Simulation summary

formula; system; method; remark; bond length Al-Br [Å]; shortest bond length Al-O (to the surface) [Å]; longest bond length Al-O (to the surface) [Å]; height above the adsorbate-free surface's top heavy atom [Å]
a-SiO2 (4.1 OH/nm²); "Al atom (in AlBr; bonded to Br, and to 3 O of the surface) of the adsorbed product of the step O-H* + O-AlBr2* → (O)2AlBr* + HBr (earlier: AlBr3 monomer binds at O-H and loses Br as HBr), 0.69 nm⁻² coverage"; r²SCAN+rVV10; "one small patch, and a learned potential made the glass; the surface is metastable, as it has a lower form; the product may have lower forms"; 2.27; 1.73; 1.98; -0.3